DFT results

We ran PBEsol (partly with r²SCAN force constants) + T-matrix and Boltzmann transport on Ta on the Si site in 4H-silicon carbide (4H polytype, quasi-cubic (k) Si site, charge +1, no free-carrier scattering, 1e20 defects/cm³) (remark: the same calculation in r2SCAN missed its lab check on dopants that give free carriers; the defect's scattering is probably a little low; from a small supercell, whose images affect the defect strongly) and found that its mean phonon-defect scattering rate from the force-constant change alone (2 THz) is 0.28 ns⁻¹, its mean phonon-defect scattering rate from the force-constant change alone (3 THz) is 1.5 ns⁻¹, its mean phonon-defect scattering rate from the force-constant change alone (4 THz) is 5.4 ns⁻¹, its mean phonon-defect scattering rate from the force-constant change alone (6 THz) is 46 ns⁻¹, its mean phonon-defect scattering rate from the force-constant change alone (8 THz) is 82 ns⁻¹ and its mean phonon-defect scattering rate from the force-constant change alone (12 THz) is 31 ns⁻¹.